Computed values

TmPrFe2Si4 [Immm] by GGA-PBE => formation energy per atom -0.58 eV per atom
ZrO2 [C2/m], on the lattice of TiO2 by GGA-PBEsol => mean nearest-neighbour distance 1.902 Å, average distance from the Zr site to its first coordination shell 1.975 Å
ordered Hf0.5Zr0.5Se2 [P-3m1, no. 164], (0001) biaxial strain, ε = +1.5% by PBE+D3(BJ) => volume per atom 24.9 Å³ per atom
SiSn [F-43m] by GFN1-xTB (tight binding) => structural energy difference relative to the I-4m2 form 279.4 meV/atom
HfO6Pb2Ti [Pmm2, no. 25], (001) biaxial strain, ε = -2% by GGA-PBE => largest O–ligand distance in the first coordination shell 2.080 Å, lattice strain perpendicular to the (001) planes 5.496 %
CrMo4N6Zr [P3m1, no. 156] by PET-OMat-S (machine-learned potential) => elastic stiffness constant C44 229.5 GPa, Poisson's ratio (Hill) 0.245, polycrystalline longitudinal sound velocity 7.939 km/s, polycrystalline shear wave velocity 4.612 km/s, θD from the mean sound velocity 702.9 K
Pb3TiZr2O9 [Cmmm], at 6 GPa by PET-OMAD-S (machine-learned potential) => volume per atom 13.1 Å³ per atom
Ga4Sb3Bi [P-4m2] by GGA-PBE => K0 42 GPa
AlN4ScY2 [R3m, no. 160] by PET-MAD-S 1.6 (machine-learned potential) => elastic stiffness constant C44 122.4 GPa, Poisson's ratio (Hill) 0.249, polycrystalline longitudinal sound velocity 7.791 km/s, polycrystalline shear wave velocity 4.505 km/s, θD from the mean sound velocity 646.5 K
anti-CdCl2-type Cs2O, (0001) biaxial strain, ε = -1.5% by revPBE+D3(BJ) (remark: without LO-TO splitting) => top zone-centre optical mode 300 cm^-1
IrPt2 [Immm] by PET-OMat-S (machine-learned potential) => formation energy per atom 0.08 eV per atom
Hg3S2Se [C2, no. 5], (001) biaxial strain, ε = -1% by PBE+D3(BJ) => largest S–ligand distance in the first coordination shell 2.426 Å, lattice strain perpendicular to the (001) planes 0.713 %